DFT results

## BaW4O12 (barium tungsten oxide) in Im-3m, cubic, substitutional N on the O site, substituted fraction x = 1/24
r2SCAN results
remark: doubtful
ΔE_sub: 3.58 eV

## Fe5Co2Ni in R3m, Ag substituting for Fe (site 2 of 5), 1 in 20
PBEsol results
ΔE_sub: 0.98 eV